Simulation summary

At the LAK on r2SCAN geometries level, an O atom (bonded to 1 In, 1 Ga and 1 Zn at 1.86 to 2.13 Å) in amorphous InGaZnO_x (In/Ga/Zn molar ratio 2/3/1) (defect-free, quenched sample 6) (remark: such values missed their lab check; a learned potential made the glass) shows a quadrupole coupling C_Q of ¹⁷O of -1.86 MHz.
According to r2SCAN, an O atom (bonded to 2 Ga and 1 Zn; 1.69 Å from the defect) at an O vacancy (charge +2; the missing O was bonded to 2 Ga and 1 Zn; nearest metals Ga at 2.0 Å, Ga at 2.4 Å, Zn at 2.9 Å, Ga at 3.0 Å and Zn at 3.7 Å) in amorphous Ga-Zn-O with Ga:Zn = 2:1 (remark: such values missed their lab check; a learned potential made the glass; includes a lasting rearrangement of the glass) has a quadrupole coupling C_Q of ¹⁷O of -6.41 MHz and a field-gradient asymmetry η of 0.64.
At the r2SCAN level, an O atom (neighbours Zn at 1.94 Å (which has 4 O), Zn at 1.99 Å (4 O), Zn at 2.06 Å (4 O), Zn at 2.07 Å (4 O); 3.94 Å from the defect) at an O vacancy (charge 0; the missing O was bonded to 4 Zn; nearest metals Zn at 1.2 Å, Zn at 1.5 Å, Zn at 2.6 Å, Zn at 3.0 Å and Zn at 3.0 Å) in amorphous In-Zn-O with In:Zn = 1:3 (remark: such values missed their lab check; a learned potential made the glass; it may ionize in a larger cell; includes a lasting rearrangement of the glass) shows a quadrupole coupling C_Q of ¹⁷O of 2.85 MHz and a field-gradient asymmetry η of 0.70.
At the LAK on r2SCAN geometries level, an O atom (bonded to 1 In and 3 Ga; to 3 Ga without the defect; 3.11 Å from the defect) at interstitial H (charge -1; as a hydroxyl; nearest metals Ga at 2.5 Å, Ga at 2.5 Å, Ga at 2.5 Å, Ga at 2.6 Å and In at 2.8 Å) in amorphous In-Ga-O with In:Ga = 1:2 (remark: such values missed their lab check; a learned potential made the glass; metals trap two of the electrons, and in HSE06 such forms are almost never as stable as charge +1; includes a lasting rearrangement of the glass) shows a quadrupole coupling C_Q of ¹⁷O of -2.35 MHz.
At the LAK on r2SCAN geometries level, an O atom (bonded to 1 In, 1 Ga and 1 Zn; 3.40 Å from the defect) at two interstitial H from a split H2 (charge 0; as one H on metal and a hydroxyl; the metals nearest to either H are In at 1.7 Å, Zn at 2.4 Å, Zn at 2.4 Å, In at 2.8 Å and Zn at 3.4 Å) in underdense amorphous InGaZnO₄ of density 4.75 g/cm³ (remark: such values missed their lab check; a learned potential made the glass; the structure isn't a minimum in HSE06) shows a quadrupole coupling C_Q of ¹⁷O of 3.93 MHz.
At the LAK on r2SCAN geometries level, an O atom (bonded to 4 In at 2.10 to 2.19 Å) in amorphous In-Zn-O with In:Zn = 2:1 (defect-free, quenched sample 7) (remark: such values missed their lab check; a learned potential made the glass) shows a quadrupole coupling C_Q of ¹⁷O of 1.48 MHz.
At the HSE06 on r2SCAN geometries level, an O atom (bonded to 3 Ga; 3.54 Å from the defect) at an O vacancy (charge 0; the missing O was bonded to 3 Ga; nearest metals Ga at 1.2 Å, Ga at 1.7 Å, Ga at 3.0 Å, Zn at 3.1 Å and Ga at 3.5 Å) in amorphous InGaZnO_x (In/Ga/Zn molar ratio 1/4/1) (remark: such values missed their lab check; a learned potential made the glass) shows a quadrupole coupling C_Q of ¹⁷O of 5.54 MHz.
At the r2SCAN level, an O atom (bonded to 1 In and 2 Ga; 3.11 Å from the defect) at interstitial H (charge -1; as H on metal; nearest metals Ga at 1.7 Å, Ga at 1.9 Å, Ga at 2.8 Å, Ga at 2.9 Å and In at 3.3 Å) in amorphous In-Ga-Zn oxide (In:Ga:Zn = 3:2:1) (remark: such values missed their lab check; a learned potential made the glass; usually not the lowest form at this charge) shows a quadrupole coupling C_Q of ¹⁷O of 5.57 MHz and a field-gradient asymmetry η of 0.59.
At the LAK on r2SCAN geometries level, an O atom (bonded to 2 In and 1 Ga; 2.93 Å from the defect) at an O vacancy holding one H (charge +1; as H on metal; the missing O was bonded to 2 In and 1 Ga; nearest metals In at 1.8 Å, In at 2.2 Å, Ga at 2.8 Å, In at 3.2 Å and In at 3.6 Å) in amorphous InGaZnO_x (In/Ga/Zn molar ratio 10/1/1) (remark: such values missed their lab check; a learned potential made the glass) shows a quadrupole coupling C_Q of ¹⁷O of 4.67 MHz.
According to r2SCAN with semicore states, an O atom (bonded to 2 Ga and 1 Zn at 1.84 to 1.97 Å) in amorphous Ga-Zn-O with Ga:Zn = 5:1 (defect-free, quenched sample 5) (remark: such values missed their lab check; a learned potential made the glass) has a quadrupole coupling C_Q of ¹⁷O of 5.56 MHz.
At the HSE06 on r2SCAN geometries level, an O atom (bonded to 4 In; 3.70 Å from the defect) at an O vacancy (charge 0; the missing O was bonded to 4 In; nearest metals In at 1.9 Å, In at 2.2 Å, In at 2.3 Å, In at 2.7 Å and In at 3.9 Å) in amorphous InGaZnO_x (In/Ga/Zn molar ratio 4/1/1) (remark: such values missed their lab check; a learned potential made the glass; the sign means little, as η is near 1) shows a quadrupole coupling C_Q of ¹⁷O of 1.79 MHz.
At the r2SCAN with semicore states level, an O atom (bonded to 3 Ga at 1.84 to 2.08 Å) (the higher in coupling of 2 such) in amorphous In-Ga oxide (In:Ga = 1:5) (defect-free, quenched sample 8) (remark: such values missed their lab check; a learned potential made the glass) shows a quadrupole coupling C_Q of ¹⁷O of 5.10 MHz.
According to HSE06 on r2SCAN geometries, an O atom (bonded to 3 In; 3.72 Å from the defect) at interstitial H (charge -1; as H on metal; nearest metals In at 1.9 Å, In at 2.0 Å, Ga at 2.7 Å, In at 3.2 Å and In at 3.2 Å) in amorphous In-Ga-O with In:Ga = 3:1 (remark: such values missed their lab check; a learned potential made the glass; usually not the lowest form at this charge; includes a lasting rearrangement of the glass) has a quadrupole coupling C_Q of ¹⁷O of 4.60 MHz.
According to r2SCAN, an O atom (bonded to 1 Ga and 2 Zn; 3.29 Å from the defect) at an O vacancy with one H 3.9 Å away (charge -1; as H on metal; the missing O was bonded to 4 Zn; the metals nearest to the vacant site are Zn at 1.6 Å, Zn at 1.8 Å, Zn at 1.9 Å, Zn at 2.1 Å and Zn at 2.9 Å) in amorphous Ga-Zn oxide (Ga:Zn = 1:2) (remark: such values missed their lab check; a learned potential made the glass; it may ionize in a larger cell; metals trap two of the electrons, and in HSE06 such forms are almost never as stable as charge +1) has a quadrupole coupling C_Q of ¹⁷O of -5.78 MHz and a field-gradient asymmetry η of 0.86.
According to LAK on r2SCAN geometries, an O atom (neighbours Ga at 1.91 Å (which has 4 O), In at 2.15 Å (4 O), In at 2.23 Å (6 O), In at 2.30 Å (5 O); 2.61 Å from the defect) at an O vacancy with one H 2.6 Å away (charge -1; as H on metal; the missing O was bonded to 3 In and 1 Ga; the metals nearest to the vacant site are In at 1.7 Å, Ga at 2.2 Å, In at 2.2 Å, Ga at 2.5 Å and Ga at 3.5 Å) in amorphous In-Ga-O with In:Ga = 2:1 (remark: such values missed their lab check; a learned potential made the glass; metals trap two of the electrons, and in HSE06 such forms are almost never as stable as charge +1; the sign means little, as η is near 1) has a quadrupole coupling C_Q of ¹⁷O of -1.67 MHz and a field-gradient asymmetry η of 0.90.
At the LAK on r2SCAN geometries level, an O atom (bonded to 4 Zn; 3.07 Å from the defect) at interstitial H (charge +1; as a hydroxyl; nearest metals Zn at 2.4 Å, Zn at 2.5 Å, In at 2.7 Å, In at 2.7 Å and Zn at 3.0 Å) in amorphous In-Zn-O with In:Zn = 1:2 (remark: such values missed their lab check; a learned potential made the glass) shows a quadrupole coupling C_Q of ¹⁷O of -2.68 MHz.